First-principles data

HSE06 gives Nb3TiS6 (No. 182) a largest local magnetic moment (spin contribution) of 0.874 μ_B. PBEsol predicts that a (001)-oriented Gd2S3 surface (No. 62) (22.6 Å thick) has a largest local magnetic moment (spin contribution) of 6.931 μ_B. HSE12s gives RhFeCr2N (No. 123) a largest local magnetic moment (spin contribution) of 3.373 μ_B. r2SCAN+rVV10 predicts that RbCrCl3 (C2/c) (remark: not the ground state) has a largest local magnetic moment (spin contribution) of 3.582 μ_B. r²SCAN predicts that TaVO4 (No. 12) has a largest local magnetic moment (spin contribution) of 1.561 μ_B. HISS gives the (010) surface of Gd2OS2 (P21/c) (10.4 Å film) a largest local magnetic moment (spin contribution) of 6.935 μ_B. LDA gives ReSi11N16 (P1) a largest local magnetic moment (spin contribution) of 0.653 μ_B. HSE06 predicts that the (0001) surface of Li2NiO2 (P-3m1) (4.9 Å film) has a largest local magnetic moment (spin contribution) of 1.682 μ_B. r²SCAN gives substitutional N on the O site (N_O) (site 1 of 8) in Al10MgO16 (No. 160) (1/16 substitution) (remark: doubtful) a largest local magnetic moment (spin contribution) of 0.490 μ_B. LDA predicts that Rb2ReBr6 (Fm-3m) (remark: not the ground state) has a largest local magnetic moment (spin contribution) of 2.047 μ_B. r²SCAN predicts that a (100)-oriented Ru4VGe3 surface (No. 139) (10.6 Å thick) has a largest local magnetic moment (spin contribution) of 0.000 μ_B. PBE0 gives a neutral Ag vacancy in Rb2AgBr3 (Pnma) (48-atom cell) a largest local magnetic moment (spin contribution) of 0.133 μ_B.